Computed values

Ba1 Ir1 O6 Pt1 (P312); SevenNet-0 (machine-learned potential); formation energy: -1.24 eV per atom
Cd1 Na1 O2 Rb1 (C2/c); PBEsol; volume: 17.9 Å³ per atom
Al1 H1 O5 S1 (C2/c), Ge_Al defect, 1/4 substitution; LDA; calculated widest gap near the Fermi level: 3.161 eV; calculated gap between filled and empty levels: 0.000 eV
Lu1 Po2 Tl1 (R-3m); EV93; electron effective mass: 0.43 electron masses
Co2 Zn1 Zr1 (Fm-3m); MVS; density of states within about 0.4 eV of the Fermi level: 0.499 states/eV per atom
(10-10) Hg2 U1 surface (P6/mmm), t_film = 17.6 Å; LDA; calculated band gap: 0.00 eV
copper(II) tantalate (Immm), Ag_Cu defect (site 2 of 2), 1/4 substitution; PBEsol (remark: doubtful: the cell isn't fully relaxed); net spin moment of the cell: 2.741 μB; largest spin moment on one atom: 0.581 μB
Nb5 W4 (I4/mmm); r²SCAN; lattice constant a: 9.731 Å; lattice constant c: 3.219 Å
Ga3 S1 Se1 Te1 (Cm); PET-OMAD-S+D3(BJ) (machine-learned potential) (remark: without LO-TO splitting); highest zone-center phonon: 339 cm⁻¹
In3Al3As4Sb2 (P2), Mg substituting for In (next to 2 As and 2 Sb), 1 in 6; vdW-DF3-opt2 (remark: doubtful: it includes the strain energy of another functional's geometry); substitution energy: -0.17 eV
(010) Bi1 Lu1 O4 surface (P2/c), t_film = 10.8 Å; r²SCAN (remark: doubtful: the cells may differ in a second way, such as a distortion that only some of them made, so their differences needn't come from the stated change); ionization energy: 7.37 eV
Ba1 Ge1 Ni1 (Pnma); optB88-vdW; density of states within about 0.4 eV of the Fermi level: 0.623 states/eV per atom
(100) Au1 Cu1 Si2 Y1 surface (I-4m2), t_film = 6.1 Å; HSE06 (remark: doubtful: it includes the strain energy of another functional's geometry); surface energy: 1.55 J/m²
Au1 Cu1 In2 Te4 (I-42m), Hg_Au defect, 1/5 substitution; r²SCAN; lattice constant a: 6.388 Å; lattice constant c: 12.64 Å; mean distance from the doped site to its 4 nearest neighbours: 2.859 Å; change in volume per atom: 1.322 %
Sr2Pd3AsP2 (Immm), neutral Pd vacancy (site 2 of 4), 32-atom cell; r²SCAN; mean outward shift of the defect site's first shell of neighbours: 0.022 Å; largest shift of a host atom: 0.053 Å
Br5 Cl1 Cs2 Ta1 (I4mm), S_Cl defect, 1/4 substitution; r²SCAN; substitution energy: 0.18 eV
LaGaOS2 (Pbcm), As substituting for O, 1 in 8; r2SCAN+D3(BJ); net spin moment of the cell: 1 μB; largest spin moment on one atom: 0.302 μB
Ir1 Nb1 Ni4 (F-43m), V_Nb^× defect, 24 atoms per supercell, pure elements as reference; r2SCAN+rVV10; formation energy: 5.15 eV
Ta2Co2AlSb (I-42d), (110) surface, 4.1 Å film; optPBE-vdW (remark: doubtful: it includes the strain energy of another functional's geometry); surface energy: 2.17 J/m²
(11-20) Cu1 Ge1 P1 Se1 surface (R3m), t_film = 13.4 Å; r²SCAN; surface energy: 0.57 J/m²
As4 Hf1 Pd4 Zr2 (P1), V_Pd^× defect (site 1 of 4), 33-atom simulation cell; r²SCAN; mean outward shift of the defect site's first shell of neighbours: -0.048 Å; largest shift of a host atom: 0.205 Å
Li1 Rh1 Se2 (P-3m1), Ar_i^× defect, 36 atoms per supercell, pure elements as reference; PBEsol; formation energy: 4.35 eV
BaPdGe (P213), (001) surface, 6.7 Å film; r2SCAN+D3(BJ); density of states within about 0.2 eV of the Fermi level: 0.524 states/eV per atom
Pt1 V8 (I4/mmm); PET-OMat-S (machine-learned potential) (remark: without LO-TO splitting); highest zone-center phonon: 320 cm⁻¹
Fe1 Pt2, thin (10-10)-oriented layer, about 13 Å thick, with manganese in place of the outermost iron; HISS; calculated band gap: 0.00 eV
BiSeI (Pnma), (010) surface, 4.2 Å film; r2SCAN+D3(BJ); ionization energy: 6.34 eV; vs measured: BiSeI (Pnma): ionisation energy 6.3 eV (approximate; BiOI contamination observed on sample surface)
(110) Nb1 Sn1 Ti2 surface (Ama2), t_film = 8.5 Å; HSE06; density of states within about 0.2 eV of the Fermi level: 0.783 states/eV per atom
Cr2 Mn1 V1 (I4/mmm), Co_Mn defect, 1/8 substitution; r²SCAN (remark: doubtful: the cells may be in different spin or electronic states, so their differences needn't come from the stated change); substitution energy: -5.94 eV
P2 Ru3 Ti1 (Pmc2_1), Ru_P^× defect (next to 8 Ru and 1 Ti), 24-atom simulation cell; r²SCAN; mean outward shift of the defect site's first shell of neighbours: 0.019 Å; largest shift of a host atom: 0.181 Å
Mg1 O6 W1 Zn2 (R3), V_Zn^× defect (3-fold site), 40-atom simulation cell; r²SCAN; net spin moment of the cell: 2 μB; largest spin moment on one atom: 0.324 μB
AuCoS2 (R-3m); LDA+U (remark: doubtful: the gap is so narrow that the bands may be inverted); electron effective mass: 0.47 electron masses
(101) Co1 Ni5 surface (P4/mmm), t_film = 7.1 Å; HSE06 (remark: doubtful: the cells may be in different spin or electronic states, so their differences needn't come from the stated change); magnetic moment: 1.07 μB per atom